{"compound": "Ge4SSe2Te", "space_group": "Pm", "system": "Pm order with 67% unlike pairs", "method": "r2SCAN+rVV10", "energy relative to the Pm ordering with 44% unlike pairs [meV atom⁻¹]": -0.686}
{"compound": "AlInN2 (aluminum indium nitride)", "space_group": "#10", "system": "P2/m order with 56% unlike pairs", "method": "PBEsol+D3", "remark": "doubtful: it includes the strain energy of another functional's geometry", "energy relative to the Pm ordering with 44% unlike pairs [meV atom⁻¹]": 12.40}